We ran r2SCAN+rVV10 on Al4 C4 In5 Mg3 [P-3m1, #164] and found that its average volume per atom is 16.5 Å^3/atom.

We ran DFT (r2SCAN) on La1 Y1 [P4/mmm, #123] and found that its mass per unit volume is 5.35 g/cm³, its cohesive energy E_c is 3.98 eV atom⁻¹ and its N(E_F) is 1.194 per eV per atom.

We ran DFT (r2SCAN) on Heusler Ru2MnSi [Fm-3m] and found that its mass per unit volume is 9.30 g/cm³, its cohesive energy E_c is 5.69 eV atom⁻¹ and its N(E_F) is 0.49 per eV per atom.

We ran DFT (r2SCAN) on diaspore-type GaO(OH) and found that its density of states effective mass of holes m_dh is 4.25 m_e, its splitting between the top two valence bands at the VBM is 0.01 eV, its minimum splitting between the top two valence bands near the VBM is 0.00 eV and its avg. intralayer electron eff. mass is 0.33 m_e.